Simulation summary

When Zn₂CuBa (#160) is calculated with r2SCAN, the real part ε1 of the complex permittivity for 633 nm light is -11 and the imaginary relative permittivity (2nk) at 633 nm is 11. When Pt₃Rh₃Mn₂ (#47) is calculated with r2SCAN, the largest sphere-integrated spin magnetic moment is 3.94 μB. We ran r2SCAN on Mn₄MoTa (#216) and found that its absorption cross section per unit volume of a small sphere in water from 400 to 700 nm is 9.9 μm²/μm³ and its absorption cross section per unit volume of a small sphere in water from 700 to 1350 nm is 3.4 μm²/μm³. We ran r2SCAN on SnPt₆Sc₅ (#71) and found that its DOS at the Fermi level (SOC included) is 0.49 per eV per atom. When In₇PdSr₂ (#115) is calculated with r2SCAN, the width of the hyperbolic region is 0.00 eV and the average interband ε₂ between 800 and 2500 nm is 29. When KPrSiSe4 (P21) is calculated with r2SCAN+rVV10, the electric field gradient Vzz at K is 0.82 ×10²¹ V/m², the EFG asymmetry parameter η at the K site is 0.41, the absolute value of the nuclear quadrupole coupling constant of potassium is 1.20 MHz, the highest nuclear quadrupole resonance frequency of potassium is 0.615 MHz, the electric field gradient Vzz at Si is -0.90 ×10²¹ V/m² and the EFG asymmetry parameter η at the Si site is 0.50. We ran r2SCAN on the 119Sn Mössbauer spectrum of Sn₆Fe₆Mg (#191) and found that its ⟨δ⟩ relative to CaSnO₃ or SnO₂ is 1.79 mm/s. When Zn₂AuAg₂Cu₂ (#12) is calculated with r2SCAN, the L* is 92, the CIELAB a* is 0.00, the CIELAB b* is 27 and the CIELAB chroma C* is 27.